Computed values

Calculations on a surface Ni atom (bonded to 5 Si, and to 2 Si of the adsorbate; 0.3 Å above the adsorbate-free surface's top heavy atom) beside intact adsorbed Si2H6 on pristine (010) facet of Pnma NiSi (smallest lattice constant b) (coverage 0.89 per nm²) with PBEsol ΔSCF on r2SCAN+rVV10 geometries (remark: its lab check passed, but had no case like this; the thin slab distorts; the surface is metastable, as it has a lower form; at best metastable, as a reacted form is lower) yield a binding energy offset of the nickel 2p3/2 photoemission peak from the substrate's own peak of -0.24 eV.
Calculations on the gas-phase reaction Al(dmap)I2 → Al(CH3)I2 + CH3N(CH3)CH2CHO (dmap: 1-dimethylamino-2-propoxide) with PBE0-D3(BJ) yield an imaginary frequency of the transition state (magnitude) of 321 cm-1, a stretched C–C distance of the dissociating bond in the transition state of 2.266 Å, a d_TS(Al-O), breaking bond of 1.908 Å and an Al-C separation at the saddle point for the nascent bond of 2.088 Å.